| crystal | symmetry | functional | result |
|---|---|---|---|
| monoclinic HfScZr6Sb4P4 | Cm | DFT (r2SCAN) | mean bond length at the Hf site for 3-fold coordination 2.585 Å; mean bond length at the Sc site for 3-fold coordination 2.616 Å |
| monoclinic ordered Hf0.25Zr1.75S | Cm | DFT (r2SCAN) | mean bond length at the Hf site for 3-fold coordination 2.633 Å; mean bond length at the Zr site for 3-fold coordination 2.653 Å |